DFT results

CsMnScSe3 (Cmcm, orthorhombic)
functional: r2SCAN+rVV10
density: 4.65 g/cc
cohesive energy Ec: 4.35 eV atom⁻¹

AcAsMnO (P4/nmm, tetragonal)
functional: r²SCAN
density: 7.49 g/cc
energy relative to competing phases: -219 meV/atom
cohesive energy Ec: 5.30 eV atom⁻¹

CsKNaSb (P-6m2, hexagonal)
functional: PBE
density: 2.30 g/cc
energy relative to competing phases: 98 meV/atom
cohesive energy Ec: 1.67 eV atom⁻¹

Fe(OH)3·H2O (Pc, monoclinic)
functional: r2SCAN+U+rVV10
density: 2.89 g/cc

Cu2FeSiS4 (Pmn21)
functional: r²SCAN
density: 3.94 g/cc
energy relative to competing phases: -11 meV/atom
cohesive energy Ec: 4.19 eV atom⁻¹
observed: density 3.85 g/cm³ (orthorhombic, calculated from X-ray cell)

LiGd2AsO6 (P21/c)
functional: PBE
density: 7.20 g/cc
energy relative to competing phases: 48 meV/atom
cohesive energy Ec: 5.63 eV atom⁻¹

CsMoNbO6 (Ima2, orthorhombic)
functional: r²SCAN
density: 4.83 g/cc
energy relative to competing phases: -24 meV/atom
cohesive energy Ec: 5.84 eV atom⁻¹

H4TiV (P4/mmm, tetragonal)
functional: r²SCAN
density: 4.15 g/cc
energy relative to competing phases: 2 meV/atom
cohesive energy Ec: 3.53 eV atom⁻¹
density of states at the Fermi level: 0.26 per eV per atom

CZTS (Cu2ZnSnS4) (I-4, tetragonal)
functional: r²SCAN
density: 4.60 g/cc
energy relative to competing phases: 3 meV/atom
cohesive energy Ec: 3.60 eV atom⁻¹
observed: density 4.564 g/cm³ (kesterite, 300 K, X-ray)

BaLa2Fe2O7 (I4/mmm)
functional: r2SCAN+rVV10
density: 6.68 g/cc
energy relative to competing phases: -14 meV/atom
cohesive energy Ec: 6.27 eV atom⁻¹

AuCl4PdRb (Imma, orthorhombic)
functional: r²SCAN
density: 4.30 g/cc
energy relative to competing phases: 86 meV/atom
cohesive energy Ec: 2.90 eV atom⁻¹

AlCu3Zr2 (P63/mmc, hexagonal), non-spin-polarized
functional: r²SCAN
density: 7.09 g/cc
cohesive energy Ec: 4.72 eV atom⁻¹
density of states at the Fermi level: 0.666 per eV per atom

calcium peroxide (CaO2) (Pnma, orthorhombic)
functional: r²SCAN
density: 3.14 g/cc
energy relative to competing phases: 83 meV/atom
cohesive energy Ec: 4.66 eV atom⁻¹
observed: CaO2 (I4/mmm): density 3.23 g/cm³

KYVO4 (P4/nmm)
functional: r2SCAN+U
density: 4.30 g/cc

MnO3Rh (C2, monoclinic)
functional: r2SCAN+U
density: 6.52 g/cc
energy relative to competing phases: 35 meV/atom
density of states at the Fermi level: 0.05 per eV per atom

KAuH3 (I4/mmm)
functional: r²SCAN
density: 5.51 g/cc
energy relative to competing phases: -6 meV/atom
cohesive energy Ec: 2.49 eV atom⁻¹